Calculated properties

mullite-type Al₄Bi₂O₉, oxygen interstitial
functional: r2SCAN with HSE06 band edges
remark: further charges may be stable
double acceptor level (1−/2−) above Ev: 1.85 eV
double acceptor level (1−/2−) below Ec: 2.25 eV

orthorhombic NaAuBr₄·2H₂O in Pnma, No. 62
functional: HSE06
theoretical band gap energy Eg of the free-standing monolayer: 2.39 eV

monoclinic ThSO₇Te in P2₁/c, No. 14
functional: r2SCAN+rVV10
exfoliation energy normalised by in-plane area: 51.5 meV Å⁻²
energy per atom required to isolate a layer from the bulk: 100 meV/atom
exfoliation energy without layer relaxation: 74.1 meV Å⁻²

tetragonal YPS₄ in I4₁/acd, No. 142, arsenic on the sulfur site, 32g site at (0.09, 0.11, 0.0)
functional: r2SCAN with HSE06 band edges
remark: further charges may be stable
transition level (3+/1+) above Ev: 0.29 eV
transition level (3+/1+) below Ec: 2.91 eV
transition level (1+/1−) above Ev: 1.66 eV
transition level (1+/1−) below Ec: 1.55 eV

orthorhombic GaCuLa₂Se₅ in Cmc2₁, No. 36, gallium antisite on the lanthanum site, 4a site at (0, 0.12, 0)
functional: DD-RSH-CAM
remark: further charges may be stable
acceptor level (0/1−) above Ev: 1.42 eV
acceptor level (0/1−) below Ec: 0.19 eV

tetragonal NaLi₃N₄H₈ in I4̄, No. 82, (001) surface plane, terminated by half a plane of Na over 2 H
functional: r²SCAN
surface energy γ̄ (mean of top and bottom surfaces): 0.19 J/m2
ESS − EV (filled surface states): 0.28 eV
directionally averaged mean tensile surface stress f: -0.1 N/m

rhombohedral CdCN₂ in R3̄m, No. 166, cadmium antisite on the nitrogen site
functional: r2SCAN with HSE06 band edges
remark: further charges may be stable
no. of unpaired e⁻ (charge +3): 0.00
no. of unpaired e⁻ (charge +1): 0.00
no. of unpaired e⁻ (charge 0): 1
no. of unpaired e⁻ (charge -1): 0.00
no. of unpaired e⁻ (charge -3): 0.00

θ-Al₂O₃ in C2/m, No. 12, interstitial hydrogen
functional: r²SCAN
transition level (1+/1−) above Ev: 3.46 eV

bixbyite In2O3 in Ia-3, Si on In's site next to a vacancy of O
functional: r²SCAN
E_bind (positive if bound) for Si_In¹⁺ + V_O²⁺ -> (Si_In–V_O)³⁺: 0.45 eV

tetragonal SnTl₂IBrCl₂ in I4mm, No. 107
functional: r2SCAN+rVV10
mean atomic volume: 35.7 Å3/atom

monoclinic BiIr₂Ti₂As in Pm, No. 6, iridium-site vacancy, Wyckoff 1a (0.74, 0, 0.01), at the chemical potential limit that most favors the defect
functional: r2SCAN with HSE06 band edges
formation energy for EF in the middle of the band gap: 0.98 eV

tetragonal SnAlCuSe₄ in I4̄, No. 82, interstitial hydrogen
functional: HSE06
remark: further charges may be stable
transition level (1+/1−) above Ev: 1.29 eV
transition level (1+/1−) below Ec: 0.29 eV